Simulation summary

Q: What does DFT-r2SCAN give for an ordered alloy with B on 1 of 2 Al sites in aluminum nitride [P6₃mc] (wurtzite, charge-neutral AlBN₂ supercell, space group P3m1, B occupying entire (0001) planes, uniaxial tension along [0001], other stress components relaxed)?
A: The stored elastic energy at 1% elongation is 1.6 meV per atom, the stored elastic energy at 2.5% elongation is 9.7 meV per atom, the stored elastic energy at 5% elongation is 38.0 meV per atom, the stored elastic energy at 7.5% elongation is 82.5 meV per atom, the stored elastic energy at 10% elongation is 140.2 meV per atom and the stored elastic energy at 12.5% elongation is 207.0 meV per atom.

Q: What does DFT-r2SCAN give for CoSi2 [Fm-3m] (fluorite-type structure, in tension along [100], other stresses relaxed) (remark: run without spin, though a magnetic state lies lower at the highest stress; past the first instability in r2SCAN)?
A: The stored elastic energy at 60% elongation is 1076.1 meV per atom, the stored elastic energy at 62.5% elongation is 1142.7 meV per atom and the stored elastic energy at 65% elongation is 1208.5 meV per atom.

Q: What does DFT-r2SCAN give for hexagonal silicon carbide [P6₃mc] (4H, equibiaxial tensile strain in the (0001) plane, out-of-plane stress relaxed)?
A: The elastic strain energy per atom under a biaxial strain of 24% is 1285.3 meV per atom and the elastic strain energy per atom under a biaxial strain of 26% is 1434.0 meV per atom.

Q: What does DFT-r2SCAN give for an ordered alloy with Ge on 1 of 8 Si sites in silicon [Fd-3m] (charge-neutral Si₇Ge cell with P-43m symmetry, sheared on the (111) plane in the [11-2] direction, remaining stresses relaxed to zero)?
A: The deformation energy (1.4% strain in shear) is 0.7 meV per atom, the deformation energy (3.5% strain in shear) is 4.5 meV per atom, the deformation energy (7% strain in shear) is 17.4 meV per atom, the deformation energy (10.5% strain in shear) is 37.9 meV per atom, the deformation energy (14% strain in shear) is 64.4 meV per atom and the deformation energy (17.5% strain in shear) is 96.0 meV per atom.

Task: estimate the DFT-r2SCAN result for orthorhombic nickel monosilicide [Pnma] (isostructural with MnP, b axis shortest and c longest, compressed in the [001] direction and otherwise free to deform).
Answer: strain energy at 10% compressive strain 50.7 meV per atom

Q: What does DFT-r2SCAN give for cubic boron nitride [F-43m] ((111)[11-2] shear loading, all other σ_ij = 0)?
A: The deformation energy (1.4% strain in shear) is 1.3 meV per atom, the deformation energy (3.5% strain in shear) is 7.9 meV per atom, the deformation energy (7% strain in shear) is 30.8 meV per atom, the deformation energy (10.5% strain in shear) is 67.2 meV per atom, the deformation energy (14% strain in shear) is 115.7 meV per atom and the deformation energy (17.5% strain in shear) is 174.8 meV per atom.

Q: What does DFT-r2SCAN give for cubic indium phosphide [F-43m] (strained along the (110) plane normal, no lateral cell relaxation)?
A: The stored elastic energy at 1.2% elongation is 1.4 meV per atom, the stored elastic energy at 3% elongation is 8.5 meV per atom, the stored elastic energy at 6% elongation is 32.2 meV per atom, the stored elastic energy at 9% elongation is 68.6 meV per atom, the stored elastic energy at 12% elongation is 115.2 meV per atom and the stored elastic energy at 15% elongation is 169.5 meV per atom.

Q: What does DFT-r2SCAN give for Si3N4 [P63/m] (β-Si3N4-type structure, in tension along [10-10], other stresses relaxed)?
A: The stored elastic energy at 1% elongation is 1.1 meV per atom, the stored elastic energy at 2.5% elongation is 7.0 meV per atom, the stored elastic energy at 5% elongation is 28.1 meV per atom, the stored elastic energy at 7.5% elongation is 63.1 meV per atom, the stored elastic energy at 10% elongation is 111.6 meV per atom and the stored elastic energy at 12.5% elongation is 172.5 meV per atom.